{"formula": "hexagonal Ta5Si3C", "sg": "P6_3/mcm", "xc": "r2SCAN", "mean atomic volume [Å^3/atom]": 14}
{"formula": "monoclinic calcium tantalum molybdenum oxide (Ca2TaMoO6)", "sg": "P2_1/m", "xc": "r2SCAN+U", "mean atomic volume [Å^3/atom]": 12}